First-principles data

compound & symmetry & system & method & remark & result \\
\hline
SrAlPd2Ga & I-4m2 & on the lattice of SrMgPd2Ga & WC & - & DOS within ~0.2 eV of EF 0.495 states/eV per atom \\
Cu2GeSSe2 & Cmc2_1 & - & PBEsol & - & incompressibility 74 GPa \\
MgZn7S8 & P3m1 & - & r2SCAN & - & ε∞ (isotropic average) 5.157; n∞ (orientational average) 2.271; birefringence (ne − no) 0.020 \\
FrK3Br4 & Cmmm & - & HSE06 & without LO-TO splitting & highest Γ-point phonon frequency 123 1/cm \\